First-principles data

According to r2SCAN+rVV10, Ba8SbP4 in F-43m has a calculated band gap of 0.60 eV.
At the r2SCAN level, Ir-193 Moessbauer spectrometry of IrTh2As2 in P63/mmc, no. 194 shows a quadrupole splitting (QS) at the Ir site of 5.10 mm/s, an Ir-site Vzz of 33.1 ×10²¹ V/m² and an EFG asymmetry (Ir) of 0.00.